Simulation summary

Compound & Symmetry & Case & Theory & Remark & Specific surface energy [J/m2] \\
\hline
(11$\bar{2}$0)-oriented α-CTa$_2$ surface & P$\bar{3}$m1 & film thickness 7.7 Å & DFT-PBE & doubtful: it includes the strain energy of another functional's geometry & 3.46 \\
(11$\bar{2}$0)-oriented Si$_3$C surface & P3m1 & film thickness 6.8 Å & CHGNet 0.3.0 (machine-learned potential) & - & 0.73 \\